DFT results

Within GGA-PBEsol, Mn2PdAgAs2(001) (space group P-4m2) (19.5 Å thick film) (remark: not the ground state) is found to have a work function φ of 4.08 eV. Within GGA-PBE, a neutral Al vacancy in LuReNiAl (space group F-43m) (32-atom cell, from the pure elements) (remark: doubtful: it includes the strain energy of another functional's geometry) is found to have a formation enthalpy of 4.51 eV. A Bi-for-Te substitution in a sheet of Sc2Se2Te (sublattice concentration 1/7) was studied in vdW-DF-cx (remark: doubtful: it includes the strain energy of another functional's geometry), where its substitutional energy equals 1.92 eV. A sheet of WSTe (space group R3m) (1 layer) was studied in PBE+D3(BJ) (remark: doubtful), where its E_vac − E_VBM equals 5.74 eV.